Computed values

According to r²SCAN+rVV10, potassium hexafluoroiodate (R3̄) has an enthalpy of formation of -2.06 eV/atom.

At the r²SCAN+rVV10 level, tetragonal KN3 (I4/mcm) shows an enthalpy of formation of -0.25 eV/atom. Measurements on it find a formation enthalpy of -0.33 kcal/mol.